Simulation summary

Task: estimate the PET-MAD-S 1.6 (machine-learned potential) result for NiAs-type TiAs in P63/mmc (-0.8% biaxial strain in the (0001) plane) (remark: without LO-TO splitting).
Answer: highest zone-center phonon 274 cm⁻¹

Q: What does SevenNet-l3i5 (machine-learned potential) give for SrPtZn in Ima2 (-1.6% (001) biaxial strain)?
A: The energy relative to the unstrained cell is 3.256 meV/atom and the mean in-plane stress, positive in tension is -1.430 GPa.

Task: estimate the PBEsol result for Ag5PS4Cl2 in Amm2 (+3% [001] uniaxial strain, lateral dimensions fixed).
Answer: electron effective mass 0.22 electron masses

Task: estimate the PBE result for Li2TaNbO6 in R3.
Answer: formation energy -2.6 eV per atom